When NbTaSc<sub>2</sub>N<sub>4</sub> [R3m] ((1,1) superlattice) is calculated with GGA-PBEsol, the density of states N(E) averaged over approximately E<sub>F</sub> ± 0.4 eV is 0.100 states/eV per atom.
When TaSbRh<sub>6</sub> [P4/mmm] ((1,1) superlattice) is calculated with r²SCAN, the calculated E<sub>g</sub> is 0.00 eV.
When GaNbTa [I4mm] is calculated with PET-OMat-S (machine-learned potential), the Voigt–Reuss–Hill shear modulus is 75.65 GPa, the Young's modulus (Voigt–Reuss–Hill average) is 196.6 GPa, the elastic tensor component C<sub>11</sub> is 232.8 GPa, the elastic tensor component C<sub>12</sub> is 150.6 GPa, the elastic tensor component C<sub>13</sub> is 100.7 GPa and the elastic tensor component C<sub>33</sub> is 298.7 GPa.
We ran HSE on In<sub>2</sub>S [Cmcm] (remark: doubtful: it includes the strain energy of another functional's geometry) and found that its formation enthalpy is -0.31 eV per atom.